DFT results

formula; lab value; method; remark; result
film of Pd(111) on hexagonal MoTe2(0001); Pd on MoTe2: Schottky barrier for electrons = 0.42 eV (thin flake, using measured gap of 0.82 eV, FET transfer characteristics), Schottky barrier for holes = 0.4 eV (thin flake, using measured gap of 0.82 eV, FET transfer characteristics); r2SCAN+rVV10 with HSE06 band edges; this method failed a lab check: a barrier's change between two metals on one substrate; "n-type Schottky barrier 0.60 eV; p-type Schottky barrier 0.61 eV"
amorphous Zr0.9Ta0.1O2.05/GaN insulator-semiconductor interface; -; r2SCAN with hybrid band edges; "a learned potential made the glass; this method failed a lab check: barrier for electrons"; electron barrier from GaN into Zr0.9Ta0.1O2.05 1.276 eV
film of ZrW2(111) on trigonal La2O3(0001); -; r2SCAN+rVV10 with HSE06 band edges; this method failed a lab check: a barrier's change between two metals on one substrate; "n-type Schottky barrier 1.39 eV; p-type Schottky barrier 3.89 eV"
ZrOs on GaAs(001); -; r2SCAN with HSE06 band edges; this method failed its lab check; "n-type Schottky barrier 0.41 eV; p-type Schottky barrier 0.81 eV"
Rh2Sb–AlGaSb2(001) interface; -; r2SCAN with HSE06 band edges; this method failed its lab check; "n-type Schottky barrier 0.58 eV; p-type Schottky barrier 0.27 eV"
Ni3Sb–ZnTe(001) interface; -; r2SCAN with HSE06 band edges; this method failed its lab check; "n-type Schottky barrier 1.20 eV; p-type Schottky barrier 0.76 eV"
GdSi–InP(001) interface; -; r2SCAN with HSE06 band edges; "this method failed a lab check: a barrier's change between two contacts on one III–V crystal; this method failed a lab check: a barrier's change between two nitrides or other such compounds on Si or Ge; 4f levels left out"; "n-type Schottky barrier -0.04 eV; p-type Schottky barrier 1.38 eV"
film of WC(10-10) on Ba2ZnAs2(110); -; r2SCAN+rVV10 with HSE06 band edges; this method failed a lab check: a barrier's change between two metals on one substrate; "n-type Schottky barrier 1.04 eV; p-type Schottky barrier 0.08 eV"
P63/mmc Cr2AlC(10-10) on Cmc21 SrBi2Ta2O9(110); -; r2SCAN+rVV10 with HSE06 band edges; this method failed a lab check: a barrier's change between two metals on one substrate; "n-type Schottky barrier 0.18 eV; p-type Schottky barrier 3.56 eV"
film of TiAl(001) on CrCl3(0001); -; r2SCAN+rVV10 with HSE06 band edges; this method failed a lab check: a barrier's change between two metals on one substrate; "n-type Schottky barrier 0.89 eV; p-type Schottky barrier 3.03 eV"
Ag(111) on Ga2O3(01−12) (corundum structure); -; r2SCAN+rVV10 with HSE06 band edges; -; n-type Schottky barrier 1.23 eV
Ni(111)/Si-terminated X1 oxyorthosilicate-structured La2SiO5(010) interface; -; r2SCAN+rVV10 with HSE06 band edges; -; n-type Schottky barrier 2.40 eV